We ran PET-OMat-S (machine-learned potential) on KCaSbCl6 [P312] and found that its atomic volume is 33.4 Å³ per atom. We ran PBEsol+SOC on Mn3Sn [Fm-3m] (-4.5% uniaxial strain along [001], other dimensions held) (remark: not the ground state; doubtful) and found that its net magnetization is 0.25 Bohr magnetons per atom.